## SiO$_2$(101) (α-cristobalite, single SiOH: 4.9 nm⁻²), C atom (in C6H16HfN2O; bonded to 3 H and N; one of 2 alike) of the adsorbed product of the step O-Hf(NEtMe)3* + O → O-HfO(NEtMe)2* + NEtMe (earlier: Hf(NEtMe)4 binds at O-H and loses NEtMe as HNEtMe), θ = 0.61 nm⁻²
PBEsol ΔSCF on r²SCAN+rVV10 geometries results
remark: not checked against measurements; the product may have lower forms
core-level C 1s binding-energy shift (relative to C bonded to 3 H and N in gaseous Hf(NEtMe)4, a mean over 4 such atoms): 0.58 eV